{"compound": "Cd2TeSe", "space_group": "P-4m2", "system": "neutral Cd vacancy, Cd-rich", "method": "r2SCAN+rVV10", "formation energy [eV]": 2.92}
{"compound": "Sr2Bi2Se5", "space_group": "P-3m1", "system": "interstitial N", "method": "the study of a defect (r2SCAN+rVV10, against HSE06's band edges)", "defect's formation energy in mid-gap, under the growth that favours it [eV]": 3.60, "interstitial's formation energy in mid-gap, from its element [eV]": 2.57}
{"compound": "KNaLaNbO5", "space_group": "P4/nmm", "method": "DD-r2SCANH with spin-orbit coupling", "computed band gap [eV]": 6.42}
{"compound": "ordered CuAlTe1.5Se0.5", "space_group": "No. 5", "method": "DFT-r2SCAN", "volume [Å³/atom]": 25.9}
{"compound": "chalcopyrite CdGeP2", "space_group": "I-42d", "experimental value": "density = 4.66 g/cm³ (298 K, X-ray)", "method": "DFT-r2SCAN", "density [g/cm³]": 4.57, "energy above competing phases [meV/atom]": -18, "cohesive energy [eV/atom]": 3.10}
{"compound": "Mn2Rh", "space_group": "No. 139", "method": "r2SCAN+rVV10", "formation energy [eV/atom]": -0.40}
{"compound": "(001)-oriented Hf3P3Pd4 surface", "space_group": "No. 62", "method": "DFT-r2SCAN", "adsorption energy of whole H2S in r2SCAN [eV]": -1.06}
{"compound": "MgC2", "space_group": "Pmn21", "system": "no spin", "experimental value": "MgC2 (P42/mnm): density = 2.073 g/cm³ (X-ray)", "method": "r2SCAN+rVV10", "density [g/cm³]": 2.11, "cohesive energy [eV/atom]": 5.44}
{"compound": "TiCu3", "space_group": "Pmmn", "system": "(102) surface", "method": "DFT-r2SCAN", "surface energy [J/m2]": 2.09}
{"compound": "(100)-oriented ordered Ba0.75Sr0.25ZrO3 surface", "space_group": "No. 139", "method": "band alignment in G0W0 (on r2SCAN's bands)", "remark": "from the mean of two faces 1.5 eV apart", "ionisation energy by G0W0 [eV]": 5.91, "electron affinity by G0W0 at the most stable face [eV]": 0.70}
{"compound": "AgCuTe3Zr", "space_group": "No. 12", "method": "DFT-r2SCAN", "volume [Å³/atom]": 26.9}
{"compound": "As3CsPd5", "space_group": "No. 63", "method": "DFT-r2SCAN", "volume [Å³/atom]": 19.9}
{"compound": "Fe5Ti", "space_group": "No. 65", "method": "DFT-r2SCAN", "energy of the cheapest swap of two unlike atoms [eV]": 0.25}
{"compound": "strontium gallate", "space_group": "No. 14", "system": "Mn_{Ga} center", "method": "the study of a defect in HSE06 (with r2SCAN's lattice and size correction)", "defect's donor level by HSE06, below the conduction-band bottom [eV]": 3.12, "defect's acceptor level by HSE06, above the valence-band top [eV]": 3.53, "defect's deepest level by HSE06, from the nearer band edge [eV]": 1.87}
{"compound": "ZrPd4Au4", "space_group": "I4/mmm", "method": "DFT-r2SCAN", "formation energy [eV/atom]": -0.45}
{"compound": "phi-AgIn2", "method": "r2SCAN+rVV10", "shear modulus [GPa]": 21, "Young's modulus [GPa]": 58}
{"compound": "K3GdBr3Cl3", "space_group": "R3", "method": "r2SCAN+rVV10", "bulk modulus [GPa]": 16}
{"compound": "S4Sn2Ti", "space_group": "No. 55", "method": "r2SCAN+rVV10", "bulk modulus [GPa]": 25}
{"compound": "BaMg2O7Si2", "space_group": "No. 63", "method": "an estimate of Ce³⁺'s light (r2SCAN+U ΔSCF and a learned potential's force constants)", "estimated Stokes shift of Ce³⁺ [eV]": 0.39, "estimated width of each of Ce³⁺'s two emission bands at 300 K [meV]": 247}
{"compound": "CdCsLaTe3", "space_group": "No. 63", "experimental value": "density = 5.404 g/cm³ (orthorhombic, calculated from X-ray cell)", "method": "HSE06+D3", "computed least direct gap [eV]": 2.39, "computed band gap with spin-orbit coupling [eV]": 2.00, "density [g/cm³]": 5.73, "energy above competing phases [meV/atom]": -4}
{"compound": "O4SbTl3", "space_group": "No. 173", "method": "DD-r2SCANH with spin-orbit coupling", "computed band gap [eV]": 3.52}
{"compound": "Fe5Al3", "space_group": "Im-3m", "method": "DFT-r2SCAN", "volume [Å³/atom]": 12.5}
{"compound": "ordered CdSe0.2S0.8", "space_group": "No. 160", "method": "HSE06 with spin-orbit coupling where it matters, averaged at 300 K", "mean hole mass in HSE06 [mₑ]": 0.64}
{"compound": "(1-20)-oriented BiGe4P15Si4Zn8 surface", "space_group": "No. 1", "method": "DFT-r2SCAN", "remark": "may be polar", "surface energy [J/m2]": 0.95}
{"compound": "GaO3Sc", "space_group": "No. 185", "method": "DFT-HSE06", "magnetic moment [μB/atom]": 0.00}
{"compound": "MnCo5Ga2", "space_group": "I4/mmm", "method": "DFT-r2SCAN", "volume [Å³/atom]": 11.6}
{"compound": "(121)-oriented Mg2Se4Si surface", "space_group": "No. 62", "method": "DFT-r2SCAN", "surface energy [J/m2]": 0.43}
{"compound": "Ga7In8NiSb16", "space_group": "No. 42", "method": "r2SCAN+rVV10", "volume [Å³/atom]": 31.1}
{"compound": "ottemannite Sn2S3", "space_group": "Pnma", "method": "evGW0 from r2SCAN", "least direct gap by evGW0 [eV]": 1.66}
{"compound": "CuSn8Ge15O48", "space_group": "P1", "method": "DFT-HSE06", "computed band gap [eV]": 1.86}
{"compound": "Ca2N3P", "space_group": "No. 64", "method": "DFT-r2SCAN", "density [g/cm³]": 3.38, "energy above competing phases [meV/atom]": -228, "cohesive energy [eV/atom]": 4.98}
{"compound": "Cs2ZnSnTe4", "space_group": "I-42m", "system": "start: r²SCAN", "method": "GW (G₀W₀@r2SCAN)", "computed band gap [eV]": 2.02}